With r2SCAN, we obtain for the (10-11) face of tantalum nickel phosphide (TaNi2P2) in #164 (13.8 Å film) a mean nearest-neighbour distance of 2.226 Å, a distance between the top and bottom atomic planes of the slab of 11.93 Å and a minimum interatomic distance of 2.099 Å.
Calculations on the (11-20) surface of MgZrSe2 in P63/mmc (9.3 Å film) with r2SCAN yield a mean nearest-neighbour distance of 2.625 Å, a distance between the top and bottom atomic planes of the slab of 8.172 Å and a minimum interatomic distance of 2.557 Å.
Calculations on the (111) face of Yb-In compound YbIn3 in #221 (13.2 Å film) with r2SCAN yield a mean nearest-neighbour distance of 3.228 Å and a minimum interatomic distance of 3.203 Å.
With r2SCAN, we obtain for the (110) face of Sc-Co-Ga compound Sc5Co4Ga in #123 (4.4 Å film) a mean nearest-neighbour distance of 2.547 Å, a distance between the top and bottom atomic planes of the slab of 2.630 Å and a minimum interatomic distance of 2.474 Å.